Formula	System	Theory	Remark	Defect level (0/-2) measured from the valence band edge of monoclinic HfO₂ [eV]	(0/-2) charge transition level below the CBM of monoclinic HfO₂ [eV]	Fermi level above the amorphous SiO₂ VBM at which charge states 0 and -2 have equal formation energy [eV]	Thermodynamic transition level (0/-2), energy below the conduction band minimum of amorphous SiO₂ [eV]
O interstitial (O_i) near the interface, m-HfO₂(001) on a-SiO₂	0.3 Å into the monoclinic HfO2 from interface 2, bonded to 2 O at charge +2, bonded to 2 Hf + 1 Si at charge -2	hybrid DFT (HSE06)	one site in one model; this method missed its lab check	2.51	3.17	3.12	4.35